Computed values

r2SCAN meta-GGA gives monoclinic MgGeP2O8 (No. 12) a shortest distance from Mg to its first shell of neighbours of 1.971 Å and a longest distance from Mg to its first shell of neighbours of 2.218 Å.